Calculated properties

Within r²SCAN+rVV10, Tl₂PuTeSe₄ (P2/m) is found to have a N(E_F) with SOC of 0.36 per eV per atom.
Ag₂NiV₂Te₆ (P1̄) was studied in r²SCAN+rVV10, where its N(E_F) with SOC equals 0.25 per eV per atom.
Within DFT-r2SCAN, Mn3Pd2Pt3 (Cmmm) is found to have a N(E_F) with SOC of 0.47 per eV per atom.
Within DFT-r2SCAN, ordered HfIn₀.₈Al₀.₂ (P4/mmm) is found to have a N(E_F) with SOC of 0.57 per eV per atom.